crystal  system  method  remark  energy of the reaction's starting structure, taking the isolated uncharged passivated site plus HCl in vacuum as zero [eV]  ΔE_TS relative to a lone neutral passivated DB and HCl gas [eV]  relative energy of the final state (zero = neutral passivated site alone + HCl gas) [eV]  reaction energy for infinitely separated reactants and products [eV]
a Si dangling bond (backed by three O) near the interface of SiO2 on Si(001) (model 3)  3.6 Å into the amorphous SiO2 from interface 2, total charge 0, reaction: Si-H + HCl → Si-Cl + H2  HISS  one path at one site in one model; not checked against measurements  0.06  1.91  -0.34  -0.68